Calculated properties

compound, symmetry, system, functional, remark, result
TiMo₂Se₆, "P3m1, #156", "Sb substituting for Se (Sb_{Se}) (site 6 of 6), 1 out of 24", PET-OMat-S (machine-learned potential), doubtful: it includes the strain energy of another functional's geometry, substitutional energy 1.58 eV
Au3Ag2Sn2, C2/m, -, DFT (PBEsol), -, lowest Γ-point phonon frequency excluding acoustic modes (imaginary reported as negative) 38.35 cm⁻¹
W2AlInO8, P-3m1, -, SOGGA11, -, E_f -1.61 eV/atom
Ba₂SrRuSb₂O₆, "P3̄m1, #164", -, DFT (r2SCAN), -, electronic density of states near the Fermi level (within about 0.4 eV) 0.293 states/eV per atom